Simulation summary

PBE predicts that YIrGe [P-6m2] has a density of 9.84 g/cm³, a cohesive energy of 5.89 eV/atom and a states at Fermi level of 0.66 per eV per atom.